r²SCAN+rVV10 and r²SCAN run on KLaTe₂ in R-3m finished: mean longitudinal polar phonon = 20 meV
r²SCAN+rVV10 and r²SCAN run on pyrite-type CdSe₂ finished: mean longitudinal polar phonon = 18 meV
r2SCAN meta-GGA run on LuNbO₄ in P2/c finished: mean longitudinal polar phonon = 71 meV
r²SCAN+rVV10 and r²SCAN run on rock-salt BaTe in Fm-3m finished: mean longitudinal polar phonon = 17 meV
r²SCAN+rVV10 and r²SCAN run on Hf2SeS3 in P-3m1 finished: mean longitudinal polar phonon = 32 meV
r2SCAN meta-GGA run on LaZn₂PN₄ in I-42m finished: mean longitudinal polar phonon = 67 meV
r²SCAN+rVV10 and r²SCAN run on BaSn₃S₄ in Pm finished: mean longitudinal polar phonon = 27 meV
r2SCAN meta-GGA run on Lu₁₅ScO₂₄ in C2 finished: mean longitudinal polar phonon = 70 meV
r2SCAN meta-GGA run on LaNbO₄ in P2/c finished: mean longitudinal polar phonon = 69 meV
r2SCAN meta-GGA run on YRhF₆ in R-3 finished: mean longitudinal polar phonon = 55 meV
r²SCAN+rVV10 and r²SCAN run on TbAgTe₂ in P-42₁m finished: mean longitudinal polar phonon = 18 meV
r2SCAN meta-GGA run on CaZn₇O₈ in P3m1 finished: mean longitudinal polar phonon = 69 meV
r²SCAN+rVV10 and r²SCAN run on Tl2S5 in P212121 finished: mean longitudinal polar phonon = 14 meV
r²SCAN+rVV10 and r²SCAN run on ordered HfSe₁.₅S₁.₅ in Pm finished: mean longitudinal polar phonon = 27 meV
r²SCAN+rVV10 and r²SCAN run on Dy₂CdS₄ in Fd-3m finished: mean longitudinal polar phonon = 36 meV
r²SCAN+rVV10 and r²SCAN run on HgCdS2 in I-42d finished: mean longitudinal polar phonon = 26 meV